DFT results

Within r2SCAN+rVV10, HfCp(NMe2)3 adsorbed on bare Ru(0001) (coverage 0.99 per nm², intact) is found to have a Bader charge on the adsorbate (net, positive for electron loss) of -0.04 e and a ΔΦ of -2.06 eV.
atomic O adsorbed on bare α-Al2O3(1-102) (coverage 0.82 per nm²) was studied in r2SCAN+rVV10, where its Bader charge on the adsorbate (net, positive for electron loss) equals -0.74 e, its change in vacuum level on adsorption equals 0.45 eV and its size of the Hirshfeld-partitioned spin moment on the adsorbed species equals 0.00 Bohr magnetons.
Al(CH₃)₃Cl on Mo(110) was studied in rev-vdW-DF2 (remark: a pose with a barely broken bond is lower; some starts fell apart, so it may be short-lived), where its Bader charge on the adsorbate (net) equals -0.68 e, its work-function difference between the surface with and without the adsorbate, one adsorbate per 1.12 nm² equals -0.25 eV and its upper end of the adsorbate's harmonic vibrational spectrum equals 3013 1/cm.
Sn(tBu)(NMe2)3 adsorbed on α-cristobalite SiO2(101) with 4.9 single silanols per nm² (coverage 0.61 per nm², intact) was studied in r2SCAN+rVV10, where its Bader charge on the adsorbate (net, positive for electron loss) equals 0.18 e and its change in vacuum level on adsorption equals -0.83 eV.